Computed values

Al4Sb3As (P-43m, No. 215), Rh substituting for Al, an ordered alloy; DD-RSH-CAM (remark: a charge may not be stable); lower end of the stable charge-state range -2 e